First-principles data

| Formula | Space group | Method | Formation energy [eV per atom] | measured |
|---|---|---|---|---|
| Mg2Rh3Ge | No. 194 | DFT (r2SCAN) | -0.50 | - |
| MoO3·H2O | No. 40 | r2SCAN+D4 | -1.63 | H2MoO4 (phase not stated): formation enthalpy = -250 kcal/mol (298 K) |
| La2NBr2F | No. 72 | DFT (r2SCAN) | -2.76 | - |
| BaPdTi2O6 | No. 65 | r2SCAN+rVV10 | -2.67 | - |
| NaLaMgH6 | P3m1 | DFT (r2SCAN) | -0.44 | - |
| KCu3Te2 | No. 2 | DFT (r2SCAN) | -0.36 | - |
| Rb2NaScCl6 | No. 225 | r2SCAN+rVV10 | -2.42 | - |
| Tc2Al | No. 139 | DFT (r2SCAN) | -0.46 | - |
| Ca2Cu2I | No. 194 | DFT (r2SCAN) | -0.65 | - |
| CsWO3(IO3) | No. 33 | DFT (r2SCAN) | -1.60 | - |
| LiCaCd | No. 44 | DFT (r2SCAN) | -0.23 | - |
| LaAc3Ni2Pd2 | No. 25 | DFT (PBEsol) | -0.49 | - |
| TlSbO3 | P-31c | r2SCAN+rVV10 | -1.43 | - |
| NaMg4(AsO4)3 | No. 122 | DFT (r2SCAN) | -2.22 | - |
| SrYPt | Pnma | DFT (r2SCAN) | -0.83 | - |
| KAlSi | No. 129 | DFT (r2SCAN) | -0.15 | - |